First-principles data

formula	system	theory	remark	base-10 logarithm of the uptake rate on Mo(110) relative to ZnO at 250 °C	base-10 logarithm of the uptake rate on Mo(110) relative to ZnO at 400 °C	base-10 logarithm of the uptake rate on Mo(110) relative to ZnO at 550 °C
bare Mo(110) versus hydroxylated wurtzite ZnO(0001), with 5.6 bridging OH per nm²	initial uptake of MoO2Cl2 with no inhibitor, p_precursor = 10 Pa	transition-state theory on rev-vdW-DF2//r2SCAN+rVV10 (no better than guessing on published processes)	this method missed its lab check on sticking probabilities; first steps on ideal surfaces, not a film's selectivity; this approach missed its lab check on selectivity; uptake on Mo(110) may be too high; uptake on ZnO may be too high	0.0	0.0	0.0